Computed values

r²SCAN+rVV10 gives Ta2NiSe [P4/nmm] an atomic volume of 16.9 A^3/atom.
r2SCAN meta-GGA gives PrMg2PdSb [I4/mmm, no. 139] a ρ_calc of 6.09 g/cm^3 and a DOS(E_F) of 0.338 per eV per atom.
r2SCAN meta-GGA gives Ca3Mn2FeGe3 [Pmmn, no. 59] a maximum local magnetic moment of 3.84 μB, a J_s of 0.00 T, an abs(P(E_F)) of 0.0 % and an energy gain of the FM state over the most stable alternative spin configuration of -190.6 meV per magnetic atom.
r2SCAN meta-GGA predicts that TlCuMnS2 [Cc, no. 9] has a heat of formation of -0.63 eV per atom.